HfO2 in Pca21, Zr on Hf's site by HSE06 → trap level E$_{t}$ − E$_{v}$ (0/-4) 5.55 eV, trap depth E$_{c}$ − E$_{t}$ (0/-4) 0.53 eV